First-principles data

1. interstitially dissolved nitrogen at the asymmetric 70° boundary between (10 -6 -4 1) and (8 -6 -2 -9) facing planes in hcp ruthenium, rank 92 among 130 sites, lowest MLIP energy first, solute density 0.99 nm⁻²: r²SCAN + Landauer transport (remark: this method missed its lab check on pure metals' clean boundaries) specific resistance added to the clean boundary's 0.088 fΩ m², specific resistance 0.848 fΩ m², mean electron reflection probability (incident from the (10 -6 -4 1) grain) 54.5 %, mean electron reflection probability (incident from the (8 -6 -2 -9) grain) 60.0 %, Landauer conductance per area 0.6749 ×10¹⁵ S/m²
2. one Cd atom on a free-standing trigonal-prismatic (1H) TaS2 monolayer lacking one S atom in the upper face and the S atom directly beneath it: rev-vdW-DF2 (remark: not checked against measurements) barrier to pass through the sheet from where it lands 2.34 eV
3. A-type La2O3, Al-for-La substitution, charge -1, spin 1/2, about Cs symmetry, nucleus: La with 7 O at 2.41 to 2.94 Å, with the most spin, mean of 2 alike: HSE06 (remark: hardly checked against measurements for such a metal; the cell is far too small for this state; the orbital term is left out, and may be large; the isotropic part lacks core polarization) isotropic ¹³⁹La hyperfine coupling a 19.9 MHz, axial ¹³⁹La hyperfine coupling b (A∥ = a + 2b) 8.81 MHz
4. monoclinic HfO2, interstitial Fe diffusion, path: the lowest for long-range travel within one plane, charge 0: PBEsol (remark: the supercell may bias an open shell's anisotropy; not checked against measurements) lowest principal value of the saddle's elastic dipole less the ground state's orientation average (positive if it expands the crystal) -0.8 eV, middle principal value of the saddle's elastic dipole less the ground state's orientation average (positive if it expands the crystal) 16.5 eV, highest principal value of the saddle's elastic dipole less the ground state's orientation average (positive if it expands the crystal) 19.4 eV
5. macedonite (PbTiO3), Mg in an interstitial position, chemical potentials referenced to the elemental phases: r²SCAN with HSE06 band edges (remark: a lower state may be missing; not checked against measurements) formation energy with Fermi level in mid gap -1.32 eV, most stable charge with Fermi level in mid gap 2 e
6. Si(100)-2×1 surface saturated with H–Si–Si–OH dimers, all oriented the same way within a row, reacted CF3COOH (inserted into a surface Si-Si bond), 0.85 nm⁻² coverage: r²SCAN on r²SCAN+rVV10 geometries (remark: other products may be lower) shift of the vacuum level by the adsorbate (relative to the adsorbate-free surface) 0.17 eV
7. Si-rich a-SiN:H with 13 at.% H (Si52N56H16 model), reaction Si-Si + H2O → Si-OH + H-Si of one molecule with one Si-Si bond, for the bond with the lowest-energy transition state found: r²SCAN+rVV10 (remark: barely checked against measurements; the glass is a bond-switching model; probably about 0.2 eV too low, to judge by coupled cluster on molecules) activation barrier (from the molecule's lowest state beside the bond) 0.85 eV
8. gaseous HfHF2⁺, singlet, cation of: difluorohydridohafnium: ωB97X-D3(BJ) Hf-H distance 1.795 Å, Hf-F distance (center to ligand) 1.836 Å, F-Hf-F angle 109 degrees, F-Hf-H angle 104 degrees